{"formula": "Si", "case": "Au_Si defect, charge +1, spin 1, about Cs symmetry, nucleus: Au with 4 Si at 2.44 to 2.47 Å, part of the defect and with the most spin", "xc": "DD-PBE0 on HSE06 geometries", "remark": "the ground state is unsure", "∫(ρ↑ − ρ↓) dV over the atom's Voronoi cell [electrons]": 0.314}
{"formula": "gas-phase reaction SiF3(OiPr) → SiF2(OiPr) + F", "xc": "PBE0-D3(BJ)", "BDE_298 [kJ mol⁻¹]": 656.3, "ΔrS(298 K, 1 bar) [J/(mol K)]": 149}
{"formula": "TaN", "sg": "P-6m2", "case": "isolated 1.01 nm thick (0001) slab, conduction along [1-100] at 300 K, 7 layers of atoms, each face ending in tantalum", "xc": "PBEsol on rescaled r2SCAN geometries", "remark": "not checked against measurements; functionals differ widely on its moments", "G_ball/W (ΔEF = -0.2 eV) [G₀/nm]": 10.4, "G_ball/W (ΔEF = -0.1 eV) [G₀/nm]": 9.89, "G_ball/W (ΔEF = +0.1 eV) [G₀/nm]": 7.28, "G_ball/W (ΔEF = +0.2 eV) [G₀/nm]": 5.81}
{"formula": "CH2OH adsorbed on Mo(321)", "xc": "rev-vdW-DF2", "remark": "this method missed its lab check", "formation energy w.r.t. CH4(g) + H2O(g) + H2(g) [eV]": 0.30}